First-principles data

orthorhombic LiSbS$_2$ in Pnma, orthorhombic
functional: r²SCAN+D3(BJ)
lowest Γ-point phonon frequency excluding acoustic modes (imaginary reported as negative): 16.59 cm-1